We ran r²SCAN on Ca2InNSn in P4/mmm, #123 and found that its quadrupole coupling size (N) is 4.18 MHz and its highest NQR line (N) is 3.14 MHz.
We ran r2SCAN+rVV10 on CdHgSSe in R3m, #160 and found that its quadrupole coupling size (S) is 2.58 MHz and its highest NQR line (S) is 1.29 MHz.
We ran r²SCAN on AlBaCu2 in P6_3/mmc, #194 and found that its quadrupole coupling size (Cu) is 32.2 MHz, its highest NQR line (Cu) is 16.1 MHz, its field gradient Vzz (Al) is 3.33 ×10²¹ V/m², its field gradient's asymmetry (Al) is 0.00, its quadrupole coupling size (Al) is 11.8 MHz and its highest NQR line (Al) is 3.54 MHz.
We ran r²SCAN on Ta2V3Ge in R-3m and found that its quadrupole coupling size (V) is 3.22 MHz, its highest NQR line (V) is 0.682 MHz, its field gradient Vzz (Ge) is -10.5 ×10²¹ V/m², its field gradient's asymmetry (Ge) is 0.00, its quadrupole coupling size (Ge) is 49.9 MHz and its highest NQR line (Ge) is 8.31 MHz.
When AgMgSc in I4mm, #107 is calculated with r²SCAN, the quadrupole coupling size (Mg) is 1.38 MHz, the highest NQR line (Mg) is 0.413 MHz, the field gradient Vzz (Ag) is -1.09 ×10²¹ V/m² and the field gradient's asymmetry (Ag) is 0.00.
When MnNi2S6 in C2/m, #12 is calculated with r2SCAN+rVV10, the quadrupole coupling size (Mn) is 8.09 MHz and the highest NQR line (Mn) is 2.27 MHz.
We ran r2SCAN+rVV10 on C8H8OS in P21/c and found that its quadrupole coupling size (S) is 31.1 MHz and its highest NQR line (S) is 17.9 MHz.
We ran r2SCAN+rVV10 on Cd2CsRbSb2 in P-3m1, #164 and found that its quadrupole coupling size (Rb) is 4.37 MHz, its highest NQR line (Rb) is 2.18 MHz, its field gradient Vzz (Cd) is 21.1 ×10²¹ V/m², its field gradient's asymmetry (Cd) is 0.00, its field gradient Vzz (Sb) is -18.4 ×10²¹ V/m² and its field gradient's asymmetry (Sb) is 0.00.